α-cristobalite SiO2(101) surface with 4.9 single silanol groups per nm², band of the B-O stretch of OH bonded to B and Hf (mixed with the Si-O stretch of O bonded to B and Si; one mode per cell) at the reacting site after the step B-O-H* + HfCl4 → B-O-HfCl3* + HCl (earlier: BCl3 binds at O-H and loses Cl as HCl, then H2O replaces the grafted group's Cl with OH, releasing HCl (twice)), in-plane cell area of 1.6 nm² by r²SCAN+rVV10 (remark: not checked against measurements; the product may have lower forms) => infrared intensity (per cell, field normal to the surface) 0.7 km/mol